{"compound": "Si (elemental silicon)", "system": "H(i) center, charge 0, spin 1/2, about D3d symmetry, nucleus: Si with 4 Si at 2.36 Å, 6.64 Å from the atom with the most spin, mean of 2 alike", "method": "PBEsol on HSE06 geometries", "remark": "this charge is never the stable one; probably depends on the cell's size; the isotropic part lacks core polarization", "isotropic ²⁹Si hyperfine coupling a [MHz]": -9.82, "axial ²⁹Si hyperfine coupling b (A∥ = a + 2b) [MHz]": -0.04}